r²SCAN+rVV10//rev-vdW-DF2 predicts that ZnCl$_{2}$* dissociation to ZnCl* + Cl* at the (111) surface of copper (remark: this method puts whole depositions too far uphill) has a reaction energy (each species adsorbed separately) of -0.33 eV.
RPBE on rescaled r²SCAN geometries predicts that an unsupported (110) film with a thickness of 1.21 nm, made of nickel monoaluminide (Pm$\bar{3}$m) (number of atomic layers: 6, T: 300 K, transport axis: [001]) (remark: not checked against measurements) has a ballistic conductance per width (Fermi level shifted by -0.2 eV) of 15.3 G₀/nm, a ballistic conductance per width (Fermi level shifted by -0.1 eV) of 16.2 G₀/nm, a ballistic conductance per width (Fermi level shifted by +0.1 eV) of 14.7 G₀/nm and a ballistic conductance per width (Fermi level shifted by +0.2 eV) of 14.0 G₀/nm.
DD-RSH-CAM gives the copper interstitial (Cu$_{i}$) in bixbyite indium oxide (remark: a lower state may be missing; the carriers may be the host's own; a charge may not be stable; this method missed its lab check) a highest stable charge of 3 e.
RPBE on rescaled rev-vdW-DF2 geometries predicts that a layer of atomic F on the Al/Ir-terminated IrAl(110) surface (9.8 F atoms/nm²) (remark: the same calculation in rev-vdW-DF2 missed its lab check on pure metals; the layer reconstructs the surface, and other reconstructions may be lower) has a mean adsorption energy per F atom (F taken from gaseous HF minus ½ H2, negative if exothermic) of -0.51 eV.
r²SCAN-D4/SMD//B3LYP-D4 with no outer waters predicts that [Al(H$_{2}$O)$_{6}$]³⁺(aq) + C$_{7}$H$_{4}$O$_{3}$²⁻(aq) ⇌ [Al(C$_{7}$H$_{4}$O$_{3}$)(H$_{2}$O)$_{4}$]⁺(aq) + 2 H$_{2}$O (ligand, in any protonation state: salicylate) (remark: the same calculation in ωB97M-V/SMD missed its lab check; the method's mean absolute error on like measurements is 8.8 log units) has a log10 of the binding constant at 25 °C of 34.1.
harmonic transition-state theory on RPBE//rev-vdW-DF2 gives surface decomposition of SiClF$_{3}$* to SiClF$_{2}$* + F* on the Si termination of CoSi$_{2}$(111) a log10 of the backward rate constant in s⁻¹ (300 °C, per site at unit coverages) of -0.6 and a log10 of the reaction probability per collision from the gas (300 °C) of -16.8.
CCSD(T)//ωB97X-D3(BJ) predicts that gaseous SnHCl3 (name: trichlorohydridotin) (remark: not checked against measurements) has a vertical ionization energy of 11.94 eV, an adiabatic ionization energy of 11.06 eV, a vertical electron affinity of 0.37 eV, an adiabatic electron affinity of 1.76 eV and an anion vertical detachment energy of 3.17 eV.
HSE06-D3(BJ)//r²SCAN+rVV10 with a CCSD(T) cluster correction gives the etch step (*O)2Si(OH)2 + HF(g) → (*O)SiF(OH)2 + *OH (HF breaking the Si-O back bond; once the site has reacted with 1 H2O) on amorphous SiO$_{2}$ surface bearing 4.1 OH per square nanometer (reacting Si initially has O nearest neighbors at 1.61, 1.63, 1.63 and 1.63 Å and loses its bond to the one at 1.63 Å, 1.45 nm² cell) (remark: r2SCAN+rVV10 missed its lab check on barriers; one patch of a glass that a learned potential made; one site of one small amorphous model; the surface is metastable, as it has a lower form) an activation barrier (from the adsorbed state) of 1.47 eV, a transition-state energy (relative to the separated reactants) of 0.92 eV and a reverse barrier of 1.24 eV.
HSE gives Mg on Hf's site in HfZrO4 (Pc) (an ordered alloy, in its lowest form at each charge) (remark: not checked against measurements) a change in formation energy at a hydrostatic volume change of -1.5% (charge -2, Fermi level at the valence band top) of 46 meV, a change in formation energy at a hydrostatic volume change of +1.5% (charge -2, Fermi level at the valence band top) of -50 meV, a change in formation energy at -2% biaxial strain in the (001) plane (charge -2, Fermi level at the valence band top) of -12 meV, a change in formation energy at +2% biaxial strain in the (001) plane (charge -2, Fermi level at the valence band top) of -54 meV, a change in formation energy at -1% strain under uniaxial stress along [100] (charge -2, Fermi level at the valence band top) of -40 meV and a change in formation energy at +1% strain under uniaxial stress along [100] (charge -2, Fermi level at the valence band top) of 30 meV.
r²SCAN+rVV10 predicts that the reaction MoCl3* → MoCl2* + Cl* (further dissociation; following MoCl5 → MoCl4* + Cl* and then MoCl4* → MoCl3* + Cl*; the grafted Mo is bonded to four Ru of the surface) on adsorbate-free Ru(0001) (slab model with a 1.01 nm² lateral cell) (remark: other bonds change too; the initial surface has a lower form) has a zero-point correction to the reaction energy of 0.02 eV.
CCSD(T)//ωB97X-D3(BJ) gives the gas-phase dissociative electron attachment e⁻ + iPrNH2 → NHiPr⁻ + H (parent molecule: isopropylamine) (remark: not checked against measurements) a thermochemical threshold energy at 0 K of 3.49 eV.
r²SCAN predicts that the vacancy–oxygen complex (V$_{Si}$–O$_{i}$) in silicon (total magnetic moment 1 μB for q = +1 and 0 μB for q = 0) (remark: a lower electronic state was found; other motions may carry the capture; one charge would lose its carrier to a band; from an extrapolated curve; such barriers missed their lab check, and real ones can be far lower) has a Marcus capture barrier (electron capture at charge +1) of 0.26 eV.
ωB97X-D3(BJ) predicts that gaseous Ge(NMe2)3⁻ (singlet, anion of: tris(dimethylamido)germanium) has a zero-point energy of 6.638 eV.
r²SCAN+rVV10 predicts that monoclinic (P21/c) Hf0.5Zr0.5O2 with Er on 6.25% of the cation sites and compensating vacancies on 1.56% of the O sites (clamped to the polar phase's (111) plane at +2% biaxial strain, in its own lowest orientation, one quasi-random Hf15Zr15Er2O63 cell) has a mean Born effective charge of Er of 3.88 e, a mean Born effective charge of Hf of 5.16 e, a mean Born effective charge of Zr of 5.24 e and a mean Born effective charge of O of -2.60 e.
GGA-PBEsol gives Sc$_{3}$Ni$_{2}$Si$_{3}$ (Cmcm) (r²SCAN geometry, a < b < c setting) a mean Fermi velocity of 3.50 ×10⁵ m/s.
r²SCAN+rVV10 gives a polar o-phase (Pca21) HfO$_{2}$ (001) film with 6 layers of metal ions and vacuum on both sides (1 NH$_{3}$ added per 26 Å² cell on each of the two surfaces, polar c axis, (+) and (−) faces those of the as-cut slab) (remark: not checked against measurements; the film left that phase as it relaxed, and what it became depends on the search) a mean bond length of NH3 bound to 1 cation (at the polarization's positive face) of 2.30 Å, a mean Bader charge of NH3 bound to 1 cation (at the polarization's positive face) of 0.08 e, a mean bond length of O bound to 2 cations (at the polarization's positive face) of 1.98 Å, a mean Bader charge of O bound to 2 cations (at the polarization's positive face) of -1.25 e, a mean bond length of O bound to 4 cations (at the polarization's positive face) of 2.20 Å and a mean Bader charge of O bound to 4 cations (at the polarization's positive face) of -1.37 e.
r²SCAN with semicore states gives an O atom (bonded to 1 In and 2 Ga at 1.86 to 2.10 Å) in amorphous In-Ga-Zn-O (In:Ga:Zn = 1:1:2) (quenched structure 6, no defects) (remark: such values missed their lab check; a learned potential made the glass) a quadrupole coupling C_Q of ¹⁷O of 5.97 MHz.
dielectric-dependent range-separated hybrid r²SCAN predicts that Co_Mo in free-standing monolayer 2H-MoTe$_{2}$ (remark: such values missed their lab check) has a transition level above valence band (+2/+1) of -0.19 eV, a transition level below conduction band (+2/+1) of 2.09 eV, a transition level relative to the vacuum level (+2/+1) of -5.59 eV, a transition level above valence band (+1/0) of 0.51 eV, a transition level below conduction band (+1/0) of 1.39 eV and a transition level relative to the vacuum level (+1/0) of -4.89 eV.
harmonic transition-state theory on optB88-vdW//rev-vdW-DF2 predicts that the dissociation of adsorbed CH$_{2}$C(CH)CH into adsorbed CH$_{2}$C(C)CH and adsorbed H on the Ru/Si-terminated (110) surface of CsCl-type RuSi (remark: the same calculation in rev-vdW-DF2 missed its lab check on barriers) has a log10 of the forward rate constant in s⁻¹ (200 °C) of 7.4, a log10 of the forward rate constant in s⁻¹ (300 °C) of 8.4, a log10 of the forward rate constant in s⁻¹ (400 °C) of 9.1 and a log10 of the backward rate constant in s⁻¹ (300 °C, per site at unit coverages) of 10.5.
RPBE//rev-vdW-DF2 predicts that the reaction CCHCH2CCCH2CHC* → CCHCH2CCCHCHC* + H* on Ir(211) (remark: not checked against measurements) has a reaction energy (each species adsorbed separately) of -0.76 eV.
r²SCAN+rVV10 gives a polar tetragonal (P4mm) PbTiO$_{3}$(001) slab between the (001) faces of two short-circuited rhodium electrodes (17 cation planes thick, ending in TiO2, fcc Rh strained to fit the film, abrupt single-domain model, planes counted from the interface that the polarization points away from) (remark: not checked against measurements) a density of states at the Fermi level in cation plane 7 of 1.9e-05 per eV per cation, a density of states at the Fermi level in cation plane 8 of 3.9e-05 per eV per cation, a density of states at the Fermi level in cation plane 9 of 0.00087 per eV per cation, a density of states at the Fermi level in cation plane 10 of 0.00033 per eV per cation, a density of states at the Fermi level in cation plane 11 of 0.026 per eV per cation and a density of states at the Fermi level in cation plane 12 of 0.0018 per eV per cation.
r²SCAN+rVV10 gives C/MgO(100) (single adatom, bare surface) (remark: this method missed its lab check on barriers; assumes that the spin changes freely along the path) a hopping diffusion barrier in the easiest direction of 1.514 eV.
r²SCAN predicts that diffusion of the Si self-interstitial along the coincidence interface of Si-terminated CoSi2(111) with N-terminated WC-type TaN(0001) (7:12 heterointerface supercell, azimuthal angle 10.9°, misfit strain of -2.2% and -2.2% accommodated in TaN) (remark: this method missed its lab check; an idealized interface; a path might leave an antisite behind; the defect's lowest form includes an antisite, and might come apart; a lower structure may exist; the clean interface may be only metastable) has a migration barrier in the easiest direction minus the bulk's of -0.83 eV and a migration barrier in the easiest direction minus the bulk's, plus the segregation energy of -2.95 eV.
LAK with a full core hole on r²SCAN geometries predicts that an O atom (neighbours Ga at 1.86 Å (which has 5 O), Ga at 1.88 Å (4 O), In at 2.31 Å (4 O), In at 2.42 Å (6 O); 3.77 Å from the defect) at an O vacancy (charge 0; the missing O was bonded to 3 In and 1 Zn; nearest metals In at 1.7 Å, Zn at 1.7 Å, In at 2.3 Å, In at 2.6 Å and Ga at 3.6 Å) in a-InGaZnO$_{4}$ (convolved with a 1 eV broadening function, energies calibrated on the observed peak of ZnO) (remark: not checked against measurements; a learned potential made the glass) has a peak cross-section of the O K-edge absorption (1st of 2 peaks) of 1.18 Mb and a peak cross-section of the O K-edge absorption (2nd of 2 peaks) of 0.68 Mb.